{"formula": "PbGaO(BO3)", "sg": "P21/m", "xc": "HSE06", "calculated E_gap [eV]": 3.0}
{"formula": "Br6 Ca2 Sr1", "sg": "R3̄, No. 148", "xc": "evGW0", "calculated E_gap [eV]": 7.5}
{"formula": "Bi1 O6 Ra2 Ta1", "sg": "R3, No. 146", "xc": "HSE06", "calculated E_gap [eV]": 4.9}
{"formula": "Au1 Rb1 Se1", "sg": "Cmcm, No. 63", "xc": "HSEsol", "calculated E_gap [eV]": 2.6}
{"formula": "Li1 Lu1 O2", "sg": "I4₁/amd, No. 141", "xc": "r²SCAN", "calculated E_gap [eV]": 4.7}
{"formula": "Li1 O2 Tl1", "sg": "I4₁/amd, No. 141", "xc": "HSE06", "calculated E_gap [eV]": 1.2}
{"formula": "As2 S11 Si4", "sg": "Cm, No. 8", "xc": "HSE06", "calculated E_gap [eV]": 3.1}
{"formula": "Ac1 F1 Mn1 Si1", "sg": "P4/nmm, No. 129", "xc": "r²SCAN", "calculated E_gap [eV]": 0.0}
{"formula": "Co1 I3 O9", "sg": "P6₃, No. 173", "xc": "HSE06", "calculated E_gap [eV]": 3.9}
{"formula": "CsIrS2", "sg": "R3m", "xc": "DD-r²SCANH with spin-orbit coupling", "calculated E_gap [eV]": 2.4}
{"formula": "Cl12 Mn5 Na2", "sg": "P2/m, No. 10", "xc": "r²SCAN+U+rVV10", "calculated E_gap [eV]": 4.0}
{"formula": "Ag1 Au1 Hg2 O4", "sg": "P1̄, No. 2", "xc": "HSE06", "calculated E_gap [eV]": 1.9}
{"formula": "NbO(AsO4)", "sg": "P4/n", "xc": "r²SCAN", "calculated E_gap [eV]": 3.7}
{"formula": "Rb2Y2SnS6", "sg": "P-31m", "xc": "HSE06", "calculated E_gap [eV]": 2.3}
{"formula": "BaBe2Sb2", "sg": "P-3m1", "xc": "r²SCAN", "calculated E_gap [eV]": 0.2}
{"formula": "Ag1 P1 Rb2", "sg": "Cmcm, No. 63", "xc": "HSE06", "calculated E_gap [eV]": 1.8}